We ran r2SCAN+D4 on triclinic C$_6$H$_6$In$_2$F$_2$O$_4$ in P$\bar{1}$ (remark: doubtful) and found that its reciprocal of the direction-averaged inverse hole effective mass is 3.467 m0.

When triclinic CsPbInBr$_5$Cl in P1 (under 1.5 GPa pressure) is calculated with AM05, the reciprocal of the direction-averaged inverse hole effective mass is 1.420 m0.

When LaTaN2O in P4mm is calculated with BEEF-vdW (remark: doubtful), the reciprocal of the direction-averaged inverse hole effective mass is 1.123 m0.

We ran GGA-PBEsol on MgPb3Se2Te2 in R3m and found that its reciprocal of the direction-averaged inverse hole effective mass is 0.145 m0.

We ran LDA on BeZnSe2 in Pmc21 and found that its reciprocal of the direction-averaged inverse hole effective mass is 0.385 m0.

When orthorhombic C$_2$N$_2$Se in Pbca is calculated with r²SCAN, the reciprocal of the direction-averaged inverse hole effective mass is 1.938 m0.

We ran WC on cubic YCoZn$_4$ in F$\bar{4}$3m and found that its reciprocal of the direction-averaged inverse hole effective mass is 0.181 m0.

We ran r2SCAN+D3(BJ) on rhombohedral CH$_6$BF$_4$N$_3$ in R3m (under 4 GPa pressure) and found that its reciprocal of the direction-averaged inverse hole effective mass is 2.784 m0.